First-principles data

Formula; Symmetry; Case; Method; Remark; Result
interstitial H near the interface of HfO2 on Si(001); -; 0.1 Å into the amorphous HfO2 from interface 2, the lower (001) face of Si against HfO2, bonded to 2 Si at charge +1, bonded to 1 Si at charge -1; DFT-r2SCAN; "one site in one model; its rebonding leaves an atom further out short of a bond; the same calculation in HSE06 missed its lab check"; effective correlation energy U (charge 0) -0.35 eV
non-crystalline In–Ga–Zn oxide with [In]:[Ga]:[Zn] = 1:3:6; -; "O atom (bonded to 1 Ga and 2 Zn; 2.54 Å from the defect) at an O vacancy holding one H (charge +1; as H on metal; the missing O was bonded to 2 Ga and 1 Zn; nearest metals Ga at 1.8 Å, Ga at 1.8 Å, Zn at 2.6 Å, Zn at 3.2 Å and Ga at 3.4 Å)"; DFT-r2SCAN; "such values missed their lab check; a learned potential made the glass"; "quadrupole coupling C_Q of ¹⁷O 4.19 MHz; field-gradient asymmetry η 0.69"
Si–C bond scission in Si(OH)F2–CH3 (low-k SiCOH cluster model) by HF together with H3O⁺ in water; -; 1 M pre-complexed etchant, +3 explicit H2O, associative route; ωB97M-V/SMD//B3LYP-D4; this method missed its lab check; "Gibbs energy barrier at 25 °C (largest rise from the reactants or any minimum reached first) 149.6 kJ/mol; log10 of the Eyring rate per bond in s⁻¹ (25 °C, 1 mol/L of preassociated etchant) -13.4"
3C-SiC; F-43m; B on C's site next to B on Si's site, 3C polytype, charge -1, C3v symmetry, local vibrational mode: the highest of 2, mostly of atoms other than the defect's B and B, in a phonon gap; RPBE at r²SCAN's lattice; its lab check passed, but had no case like this; harmonic wavenumber 719 cm-1